* tetragonal SrCu₂GeSe₄ (space group I4̄2m, No. 121), constrained to the SrCu₂GeS₄ lattice: HSE06 calculated band gap 0.99 eV
* tetragonal Fe₅Co₂Pt (space group I4̄m2, No. 119): MN15-L calculated band gap 0.00 eV